According to HSE, Ba₂NdO₁₁V₃ (P2₁/c) has a volume per atom of 15.6 Å³ per atom.
At the DD-RSH-CAM level, Mg₇O₂₄Si₈ (C2/m) shows a calculated difference between the lowest direct and fundamental band gaps (E_dir − E_g) in DD-RSH-CAM of 0.00 eV.
According to HSE, beta-InSe (P6₃/mmc) (carriers: electrons) has a minimum vertical separation between the two lowest conduction bands near the CBM (HSE06, up to 5 eV) of 1.08 eV.
At the the study of a defect (r2SCAN, against HSE06's band edges) level, tellurium-site antimony in Cu₂Se₂SiTe₂Zn (C2) shows a defect formation enthalpy at mid-gap E_F under the growth conditions most favourable to the defect of 0.97 eV.